diamond cubic silicon, complex of the Si self-interstitial and a substitutional Sn impurity (Si_i–Sn_Si), charge +1, spin 1/2, about Cs symmetry, nucleus: Si with 5 Si at 2.34 to 2.45 Å, 2.44 Å from the atom with the most spin by PBEsol on HSE06 geometries (remark: this charge is never the stable one) → net unpaired spin inside the atomic Voronoi polyhedron 0.040 electrons